Calculated properties

the reactant complex of the gas-phase ligand exchange Nb((CH3)3CN)(N(CH3)2)3 + Zn(C2H5)2 → Nb((CH3)3CN)(N(CH3)2)2(C2H5) + Zn(N(CH3)2)(C2H5) (spin multiplicity 1) was studied in ωB97X-D3(BJ), where its Zn–N separation for the bond created by the reaction equals 2.42 Å and its zinc-nitrogen bond order from Mayer analysis for the bond that the reaction forms equals 0.11.